DFT results

With RPBE, we obtain for a 6-atom Au cluster on Ag(111) (unreacted with the surface) (remark: the same calculation in r2SCAN+rVV10 missed its lab check; a larger cell may hold a lower, longer shape) an energy of the heaped or upright form less the flat-lying form of 0.23 eV.
With r²SCAN+rVV10, we obtain for Co_6 on clean RuO₂(110) (adsorption only, no surface reaction) (remark: this method missed its lab check; the slab's magnetism may be an artefact) an energy of the heaped or upright form less the flat-lying form of 0.51 eV.
Calculations on Re_2 cluster on the clean α-Al₂O₃(0001) surface (adsorption only, no surface reaction) with HSE06+D3(BJ)//r²SCAN+rVV10 (remark: the same calculation in r2SCAN+rVV10 missed its lab check; the program warned about an electronic state; the flat form isn't level) yield an energy of the heaped or upright form less the flat-lying form of 0.81 eV.
With PBEsol, we obtain for Cu_5 cluster on β-Si₃N₄(101̄0) with 4.5 NH₂ and 4.5 NH groups per nm² (adsorption only, no surface reaction) (remark: the same calculation in r2SCAN+rVV10 missed its lab check) an energy of the heaped or upright form less the flat-lying form of -0.22 eV.
With PBEsol, we obtain for Ru_4 on clean β-Mo₂N(001) (adsorption only, no surface reaction) (remark: the same calculation in r2SCAN+rVV10 missed its lab check; rests on an intact structure that is metastable against reacting with the surface) an energy of the heaped or upright form less the flat-lying form of 0.73 eV.
With RPBE, we obtain for Bi cluster with 4 atoms on Ta(110) (adsorption only, no surface reaction) (remark: the same calculation in r2SCAN+rVV10 missed its lab check) an energy of the heaped or upright form less the flat-lying form of 4.38 eV.
With r²SCAN+rVV10, we obtain for a 6-atom Ag cluster on Ru(0001), with a quarter layer of O in hcp hollows (2×2) (unreacted with the surface) (remark: this method missed its lab check; a larger cell may hold a lower, longer shape; the slab's magnetism may be an artefact) an energy of the heaped or upright form less the flat-lying form of 0.29 eV.
Calculations on Ru_4 on clean ZrN(100) (adsorption only, no surface reaction) with PBEsol (remark: the same calculation in r2SCAN+rVV10 missed its lab check) yield an energy of the heaped or upright form less the flat-lying form of 0.01 eV.
Calculations on Cu_4 on clean TiN(100) (adsorption only, no surface reaction) with r²SCAN+rVV10 (remark: this method missed its lab check) yield an energy of the heaped or upright form less the flat-lying form of -0.04 eV.
With r²SCAN+rVV10, we obtain for a 6-atom Ti cluster on monolayer 1T-HfS2 (unreacted with the surface) (remark: this method missed its lab check; the program warned about an electronic state; its magnetic state differs between methods) an energy of the heaped or upright form less the flat-lying form of 0.02 eV.
Calculations on Zn cluster with 4 atoms on W(110) (adsorption only, no surface reaction) with RPBE (remark: the same calculation in r2SCAN+rVV10 missed its lab check) yield an energy of the heaped or upright form less the flat-lying form of 0.82 eV.
Calculations on a 5-atom In cluster on bare tetragonal W2N(001), of the β-Mo2N type (unreacted with the surface) with RPBE (remark: the same calculation in r2SCAN+rVV10 missed its lab check; the surface is metastable, as it has a lower form) yield an energy of the heaped or upright form less the flat-lying form of 0.42 eV.
Calculations on a cluster of 5 Cu atoms on Si(100)-(2×1) whose dimers each bear one OH group and one H atom, with the OH groups confined to one side of the row (adsorption only, no surface reaction) with PBEsol (remark: the same calculation in r2SCAN+rVV10 missed its lab check; an atom lies within the surface; rests on an intact structure that is metastable against reacting with the surface; the flat form isn't level) yield an energy of the heaped or upright form less the flat-lying form of -0.25 eV.
With rev-vdW-DF2, we obtain for Cu_3 on clean rutile TiO₂(110) (adsorption only, no surface reaction) (remark: the same calculation in r2SCAN+rVV10 missed its lab check; depends on the slab's thickness) an energy of the heaped or upright form less the flat-lying form of -0.10 eV.
Calculations on a 6-atom Mo cluster on α-cristobalite SiO₂(101) at 4.9 F nm⁻² (adsorption only, no surface reaction) with r²SCAN+rVV10 (remark: this method missed its lab check; rests on an intact structure that is metastable against reacting with the surface; the flat form isn't level) yield an energy of the heaped or upright form less the flat-lying form of -3.11 eV.
Calculations on a 3-atom Ag cluster on Al(111) (unreacted with the surface) with PBEsol (remark: the same calculation in r2SCAN+rVV10 missed its lab check) yield an energy of the heaped or upright form less the flat-lying form of 0.95 eV.
With RPBE, we obtain for a 3-atom Mn cluster on bare cubic TaN(100), distorted (unreacted with the surface) (remark: the same calculation in r2SCAN+rVV10 missed its lab check; a much lower form may have been missed; rests on an intact structure that is metastable against reacting with the surface; a soft, vacancy-free slab, unlike the real crystal) an energy of the heaped or upright form less the flat-lying form of 1.99 eV.
Calculations on a 4-atom Bi cluster on bare AlN(10-10) (unreacted with the surface) with r²SCAN+rVV10 (remark: this method missed its lab check) yield an energy of the heaped or upright form less the flat-lying form of 0.96 eV.
With r²SCAN+rVV10, we obtain for a 5-atom Ru cluster on monolayer MoSe2 (unreacted with the surface) (remark: this method missed its lab check; the flat form isn't level) an energy of the heaped or upright form less the flat-lying form of -1.73 eV.
With rev-vdW-DF2, we obtain for 4-atom tungsten cluster on an unsupported MoS₂ monolayer with one out of 16 upper-layer S atoms missing (adsorption only, no surface reaction) (remark: the same calculation in r2SCAN+rVV10 missed its lab check; rests on an intact structure that is metastable against reacting with the surface; the flat form isn't level) an energy of the heaped or upright form less the flat-lying form of -0.54 eV.
Calculations on Au5 adsorbed on clean wurtzite ZnO(101̄0) (adsorption only, no surface reaction) with r²SCAN+rVV10 (remark: this method missed its lab check; a larger cell may hold a lower, longer shape) yield an energy of the heaped or upright form less the flat-lying form of 0.10 eV.
With PBEsol, we obtain for a 5-atom Ti cluster on bare TiC(100) (unreacted with the surface) (remark: the same calculation in r2SCAN+rVV10 missed its lab check; rests on an intact structure that is metastable against reacting with the surface) an energy of the heaped or upright form less the flat-lying form of 0.78 eV.
With r²SCAN+rVV10, we obtain for 4-atom Pd nanocluster on ML h-BN (adsorption only, no surface reaction) (remark: this method missed its lab check) an energy of the heaped or upright form less the flat-lying form of -1.46 eV.
With PBEsol, we obtain for Ir cluster with 3 atoms on Mo(110) (adsorption only, no surface reaction) (remark: the same calculation in r2SCAN+rVV10 missed its lab check) an energy of the heaped or upright form less the flat-lying form of 3.29 eV.